Computed values

crystal	space group	system	functional	remark	result
CdC2O4	P21/c	holes	r²SCAN+SOC	-	peak thermoelectric power factor per relaxation time at 300 K 27 ×10¹⁰ W/(m K² s); peak thermoelectric power factor per relaxation time at 600 K 44 ×10¹⁰ W/(m K² s); peak thermoelectric power factor per relaxation time at 900 K 53 ×10¹⁰ W/(m K² s)
K2NaYF6	Fm-3m	holes	HSE06+SOC	The holes are so heavy that they may hop rather than move in bands, which the calculation assumes	peak thermoelectric power factor per relaxation time at 300 K 29 ×10¹⁰ W/(m K² s); peak thermoelectric power factor per relaxation time at 600 K 32 ×10¹⁰ W/(m K² s); peak thermoelectric power factor per relaxation time at 900 K 30 ×10¹⁰ W/(m K² s)
GaAl2Sb3	Cc	holes	r²SCAN+SOC	The undoped crystal's own electrons and holes change the coefficient by 10 μV/K or more up to 10¹⁸ per cm³ at 900 K, and the second set's often at heavier doping and lower temperature too. Those values hang on the gap, and on giving electrons and holes the same relaxation time. r2SCAN usually makes a gap too narrow. HSE06 gives these bands a gap of 1.35 eV	largest ratio of power factor to scattering time at 600 K with a thermopower of at least 100 μV/K in magnitude 16 ×10¹⁰ W/(m K² s); largest ratio of power factor to scattering time at 900 K with a thermopower of at least 100 μV/K in magnitude 33 ×10¹⁰ W/(m K² s)
ordered ZnSn0.5Ge0.5N2	I-4	holes	HSE06+SOC	-	peak thermoelectric power factor per relaxation time at 300 K 25 ×10¹⁰ W/(m K² s); peak thermoelectric power factor per relaxation time at 600 K 65 ×10¹⁰ W/(m K² s); peak thermoelectric power factor per relaxation time at 900 K 100 ×10¹⁰ W/(m K² s)
Zr3WN6	Cmc21	holes	r²SCAN+SOC	-	peak thermoelectric power factor per relaxation time at 300 K 12 ×10¹⁰ W/(m K² s); peak thermoelectric power factor per relaxation time at 600 K 22 ×10¹⁰ W/(m K² s); peak thermoelectric power factor per relaxation time at 900 K 30 ×10¹⁰ W/(m K² s)
double perovskite Sr2YNbO6	-	holes	HSE06+SOC	The holes are so heavy that they may hop rather than move in bands, which the calculation assumes	peak thermoelectric power factor per relaxation time at 300 K 18 ×10¹⁰ W/(m K² s); peak thermoelectric power factor per relaxation time at 600 K 21 ×10¹⁰ W/(m K² s); peak thermoelectric power factor per relaxation time at 900 K 26 ×10¹⁰ W/(m K² s)
ordered BeSn0.5Si0.5As2	I-4	holes	HSE06+SOC	-	largest ratio of power factor to scattering time at 300 K with a thermopower of at least 100 μV/K in magnitude 5.9 ×10¹⁰ W/(m K² s); largest ratio of power factor to scattering time at 600 K with a thermopower of at least 100 μV/K in magnitude 24 ×10¹⁰ W/(m K² s); largest ratio of power factor to scattering time at 900 K with a thermopower of at least 100 μV/K in magnitude 54 ×10¹⁰ W/(m K² s)
Pb3Zr2TiO9	Cm	electrons	r²SCAN+SOC	-	peak thermoelectric power factor per relaxation time at 300 K 7.5 ×10¹⁰ W/(m K² s); peak thermoelectric power factor per relaxation time at 600 K 18 ×10¹⁰ W/(m K² s); peak thermoelectric power factor per relaxation time at 900 K 23 ×10¹⁰ W/(m K² s)